{"compound": "CuZn2AlTe4", "space_group": "I-42m", "method": "DD-RSH-CAM with spin-orbit coupling", "computed band gap [eV]": 2.46}
{"compound": "LiO₃Pa", "space_group": "Cmcm", "system": "(010) facet", "method": "r2SCAN", "surface energy [J/m²]": 0.40}
{"compound": "vanadium(IV) oxide(M1)", "method": "r2SCAN+U", "density [g/cm³]": 4.64, "energy above competing phases [meV/atom]": -9, "measured": "density = 4.65 g/cm³"}
{"compound": "Cs₂La₂Te₃", "space_group": "R3̄m", "method": "vdW-DF-cx", "formation energy [eV per atom]": -1.31}
{"compound": "Pt10As3Te17", "space_group": "P-1", "system": "no spin", "method": "r2SCAN", "formation energy [eV per atom]": -0.40}
{"compound": "Al₃Li₃Sb₄", "space_group": "P4̄2m", "system": "(100) facet", "method": "r2SCAN+rVV10", "surface energy [J/m²]": 0.64}
{"compound": "trivanadium heptaoxide", "space_group": "Pmma", "method": "r2SCAN", "remark": "the magnetic order is undecided", "largest atomic moment [μB]": 0.33, "magnetisation [T]": 0.09, "size of the spin polarisation at Fermi level [%]": 100, "lead of parallel spins over the best other order [meV per magnetic atom]": 0.0}
{"compound": "Cu₄K₃NaSe₄", "space_group": "P3̄m1", "system": "gap: HSE06, wavelength: 589, thickness: 500", "method": "r2SCAN with spin-orbit coupling, by independent particles and with the shift to HSE06's gap, where absorption reaches 1 per μm", "photon energy at which absorption reaches 1 per μm with spin-orbit coupling [eV]": 1.33}
{"compound": "B₂Fe₂Pt", "space_group": "Cmmm", "system": "(131) facet", "method": "r2SCAN", "surface energy [J/m²]": 2.12}
{"compound": "Mg2P2Se6", "space_group": "C2/m", "method": "HSE06", "magnetic moment [μB per atom]": 0.00}
{"compound": "P₃₂PbSi₈Sn₇Zn₁₆", "space_group": "P4̄", "method": "r2SCAN, without spin-orbit coupling, at 300 K", "density-of-states mass of the electrons [mₑ]": 0.32, "density-of-states mass of the holes [mₑ]": 1.12}
{"compound": "CaF₂Ga₂S₅Sr₂", "space_group": "I4̄m2", "method": "r2SCAN+rVV10", "volume [Å³ per atom]": 21.2}
{"compound": "LiMg₁₄Ni₄O₂₀Tc", "space_group": "P2₁/m", "method": "r2SCAN+U", "shear modulus [GPa]": 122, "Young's modulus [GPa]": 296}
{"compound": "strontium sulphate", "space_group": "P2₁/c", "system": "(100) facet, against: SiC", "method": "r2SCAN", "semilocal ionisation energy [eV]": 7.78, "semilocal electron affinity [eV]": 0.89}
{"compound": "CrF₄Sr", "space_group": "I4/mcm", "system": "(100) facet, against: Si", "method": "r2SCAN+rVV10", "semilocal ionisation energy [eV]": 4.98, "semilocal electron affinity [eV]": 2.39}
{"compound": "Hf₂RuTe₂", "space_group": "I4/mmm", "system": "(001) facet", "method": "r2SCAN+rVV10", "work function [eV]": 3.95}
{"compound": "Be₂C₂Si", "space_group": "P4̄m2", "method": "r2SCAN", "density [g/cm³]": 2.69, "cohesive energy [eV/atom]": 5.50}
{"compound": "Au₂F₆In₂Se", "space_group": "Fd3̄m", "method": "HSE06", "computed least direct gap [eV]": 1.79, "computed band gap with spin-orbit coupling [eV]": 1.56}
{"compound": "Cd₄InLi₈SbSn₂Te₁₆", "space_group": "P4̄", "method": "r2SCAN+rVV10", "volume [Å³ per atom]": 32.7}
{"compound": "PbSe₂Sr", "space_group": "I4₁/amd", "method": "r2SCAN+rVV10", "formation energy [eV per atom]": -1.53}
{"compound": "Ir₂Mo₃O₁₂", "space_group": "Pbcn", "method": "r2SCAN+U", "volume [Å³ per atom]": 16.5}
{"compound": "HgTe", "space_group": "P6222", "method": "r2SCAN+rVV10", "magnetic moment [μB per atom]": 0.00}
{"compound": "Co₂Mn₄O₁₁", "space_group": "C2/c", "method": "r2SCAN+U", "bulk modulus [GPa]": 234}
{"compound": "Li6Hg3Al4SiS14", "space_group": "P3", "method": "r2SCAN", "shear modulus [GPa]": 20, "Young's modulus [GPa]": 53}